Pd$_{10}$Au$_{11}$Sn$_{3}$ (space group P4mm)
functional: r2SCAN
minimum palladium–tin bond distance d$_{min}$: 2.76 Å
minimum palladium–gold bond distance d$_{min}$: 2.81 Å
d$_{NN}$(Pd–Pd): 2.81 Å
d$_{NN}$(Au–Au): 2.86 Å

C$_{11}$H$_{16}$Cl$_{2}$HgN$_{4}$ (space group P$\bar{1}$)
functional: r2SCAN+rVV10
minimum hydrogen–carbon bond distance d$_{min}$: 1.08 Å
minimum nitrogen–carbon bond distance d$_{min}$: 1.33 Å
minimum nitrogen–mercury bond distance d$_{min}$: 2.34 Å
minimum mercury–chlorine bond distance d$_{min}$: 2.42 Å

NiPt$_{3}$Cu$_{12}$ (space group P4/mmm)
functional: r2SCAN
d$_{NN}$(Cu–Cu): 2.49 Å
minimum nickel–copper bond distance d$_{min}$: 2.49 Å
minimum platinum–copper bond distance d$_{min}$: 2.59 Å

CuMnFe$_{4}$O$_{8}$ (space group F$\bar{4}$3m)
functional: r2SCAN+U
minimum copper–oxygen bond distance d$_{min}$: 1.98 Å
minimum manganese–oxygen bond distance d$_{min}$: 2.00 Å
minimum iron–oxygen bond distance d$_{min}$: 2.03 Å

Rb2NaMgCl5 (space group Cmc21)
functional: r2SCAN+rVV10
minimum magnesium–chlorine bond distance d$_{min}$: 2.48 Å
minimum sodium–chlorine bond distance d$_{min}$: 2.55 Å
minimum rubidium–chlorine bond distance d$_{min}$: 3.11 Å

Ba$_{2}$ErBiO$_{6}$ (space group C2/m)
functional: r2SCAN
minimum bismuth–oxygen bond distance d$_{min}$: 2.10 Å
minimum erbium–oxygen bond distance d$_{min}$: 2.20 Å
minimum barium–oxygen bond distance d$_{min}$: 2.77 Å

Rh$_{6}$SnSb (space group Fm$\bar{3}$m)
functional: r2SCAN
d$_{NN}$(Rh–Rh): 2.78 Å
minimum rhodium–antimony bond distance d$_{min}$: 2.78 Å
minimum rhodium–tin bond distance d$_{min}$: 2.78 Å

Ni$_{2}$RhPtGe$_{2}$ (space group P4mm)
functional: r2SCAN
minimum nickel–germanium bond distance d$_{min}$: 2.37 Å
minimum rhodium–germanium bond distance d$_{min}$: 2.42 Å
minimum platinum–germanium bond distance d$_{min}$: 2.44 Å

CaPdZn (space group Pnma)
functional: r2SCAN
minimum palladium–zinc bond distance d$_{min}$: 2.60 Å
minimum calcium–palladium bond distance d$_{min}$: 3.03 Å

K$_{2}$MgU$_{3}$O$_{11}$ (space group R$\bar{3}$c)
functional: r2SCAN
minimum uranium–oxygen bond distance d$_{min}$: 1.91 Å
minimum magnesium–oxygen bond distance d$_{min}$: 2.14 Å
minimum potassium–oxygen bond distance d$_{min}$: 2.77 Å

PuCl$_{5}$F (space group Imm2)
functional: r2SCAN+rVV10
d$_{NN}$(Cl–Cl): 2.29 Å
minimum plutonium–fluorine bond distance d$_{min}$: 2.30 Å
minimum plutonium–chlorine bond distance d$_{min}$: 2.48 Å

Sr$_{3}$PdPt$_{6}$B$_{2}$ (space group R$\bar{3}$m)
functional: r2SCAN
minimum platinum–boron bond distance d$_{min}$: 2.18 Å
minimum palladium–platinum bond distance d$_{min}$: 2.86 Å
minimum strontium–platinum bond distance d$_{min}$: 3.17 Å
minimum strontium–palladium bond distance d$_{min}$: 3.27 Å

KAg$_{2}$BiCl$_{6}$ (space group R3)
functional: r2SCAN+rVV10
minimum silver–chlorine bond distance d$_{min}$: 2.65 Å
minimum bismuth–chlorine bond distance d$_{min}$: 2.69 Å
minimum potassium–chlorine bond distance d$_{min}$: 3.04 Å

C$_{7}$H$_{5}$BrN$_{2}$ (space group P2$_{1}$/c)
functional: r2SCAN+rVV10
minimum hydrogen–nitrogen bond distance d$_{min}$: 1.03 Å
minimum carbon–hydrogen bond distance d$_{min}$: 1.08 Å
minimum carbon–nitrogen bond distance d$_{min}$: 1.33 Å
d$_{NN}$(C–C): 1.37 Å
minimum carbon–bromine bond distance d$_{min}$: 1.90 Å

C$_{11}$H$_{12}$ClF$_{3}$N$_{2}$O$_{2}$RuS (space group P$\bar{1}$)
functional: r2SCAN+rVV10
minimum hydrogen–carbon bond distance d$_{min}$: 1.08 Å
minimum nitrogen–carbon bond distance d$_{min}$: 1.15 Å
minimum carbon–fluorine bond distance d$_{min}$: 1.34 Å
d$_{NN}$(C–C): 1.41 Å
minimum oxygen–sulfur bond distance d$_{min}$: 1.44 Å
minimum nitrogen–ruthenium bond distance d$_{min}$: 2.03 Å

TaV$_{4}$Al$_{3}$ (space group Pmmm)
functional: r2SCAN
minimum vanadium–aluminum bond distance d$_{min}$: 2.68 Å
d$_{NN}$(Al–Al): 2.69 Å
minimum tantalum–aluminum bond distance d$_{min}$: 2.69 Å
d$_{NN}$(V–V): 2.69 Å

Ba4AuSn (space group C2/c)
functional: r2SCAN
minimum barium–gold bond distance d$_{min}$: 3.28 Å
minimum barium–tin bond distance d$_{min}$: 3.59 Å

HgNi2I6 (space group P-31m)
functional: r2SCAN+U+rVV10
minimum nickel–iodine bond distance d$_{min}$: 2.78 Å
minimum mercury–iodine bond distance d$_{min}$: 2.98 Å

V5Fe4P4 (space group I4/m)
functional: r2SCAN
minimum iron–phosphorus bond distance d$_{min}$: 2.26 Å
minimum vanadium–phosphorus bond distance d$_{min}$: 2.39 Å

Cs$_{4}$Au$_{2}$BiP (space group Amm2)
functional: r2SCAN+rVV10
minimum gold–phosphorus bond distance d$_{min}$: 2.38 Å
minimum gold–bismuth bond distance d$_{min}$: 2.76 Å
minimum cesium–gold bond distance d$_{min}$: 3.57 Å
minimum cesium–phosphorus bond distance d$_{min}$: 3.69 Å

Sc$_{2}$IrCu (space group Fm$\bar{3}$m)
functional: r2SCAN
minimum scandium–copper bond distance d$_{min}$: 2.79 Å
minimum scandium–iridium bond distance d$_{min}$: 2.79 Å

Rb$_{2}$ZrF$_{6}$ (space group Cmcm)
functional: r2SCAN
minimum zirconium–fluorine bond distance d$_{min}$: 2.05 Å
minimum rubidium–fluorine bond distance d$_{min}$: 2.81 Å

Na$_{2}$CaPuO$_{4}$ (space group P2/m)
functional: r2SCAN
minimum plutonium–oxygen bond distance d$_{min}$: 2.17 Å
minimum calcium–oxygen bond distance d$_{min}$: 2.35 Å
minimum sodium–oxygen bond distance d$_{min}$: 2.42 Å

RbBa$_{2}$PaS$_{5}$ (space group Immm)
functional: r2SCAN+rVV10
minimum protactinium–sulfur bond distance d$_{min}$: 2.59 Å
minimum barium–sulfur bond distance d$_{min}$: 3.08 Å
minimum rubidium–sulfur bond distance d$_{min}$: 3.80 Å

KLiPuBr$_{5}$ (space group C2/c)
functional: r2SCAN+U
minimum lithium–bromine bond distance d$_{min}$: 2.51 Å
minimum plutonium–bromine bond distance d$_{min}$: 2.87 Å
minimum potassium–bromine bond distance d$_{min}$: 3.28 Å

C16H13IOSe (space group P-1)
functional: r2SCAN+rVV10
minimum carbon–hydrogen bond distance d$_{min}$: 1.08 Å
d$_{NN}$(C–C): 1.34 Å
minimum carbon–oxygen bond distance d$_{min}$: 1.37 Å
minimum carbon–selenium bond distance d$_{min}$: 1.92 Å
minimum carbon–iodine bond distance d$_{min}$: 2.08 Å

Ni3RhSe4 (space group P-43m)
functional: r2SCAN
minimum nickel–selenium bond distance d$_{min}$: 2.34 Å
minimum rhodium–selenium bond distance d$_{min}$: 2.44 Å

C16H11N2OP (space group P-1)
functional: r2SCAN+rVV10
minimum carbon–hydrogen bond distance d$_{min}$: 1.08 Å
minimum carbon–nitrogen bond distance d$_{min}$: 1.33 Å
d$_{NN}$(C–C): 1.39 Å
minimum phosphorus–oxygen bond distance d$_{min}$: 1.49 Å

Mg2S6Tl3U (space group C2/m)
functional: r2SCAN
minimum uranium–sulfur bond distance d$_{min}$: 2.63 Å
minimum magnesium–sulfur bond distance d$_{min}$: 2.65 Å
minimum thallium–sulfur bond distance d$_{min}$: 3.20 Å

Mg$_{30}$MnVO$_{32}$ (space group P4/mmm)
functional: r2SCAN+U
minimum magnesium–oxygen bond distance d$_{min}$: 2.05 Å
minimum vanadium–oxygen bond distance d$_{min}$: 2.14 Å
minimum manganese–oxygen bond distance d$_{min}$: 2.16 Å

ZrFe (space group Cmcm)
functional: r2SCAN
d$_{NN}$(Fe–Fe): 2.45 Å
minimum zirconium–iron bond distance d$_{min}$: 2.72 Å

Nb$_{2}$NiRh (space group I4/mmm)
functional: r2SCAN
minimum niobium–nickel bond distance d$_{min}$: 2.75 Å
minimum niobium–rhodium bond distance d$_{min}$: 2.75 Å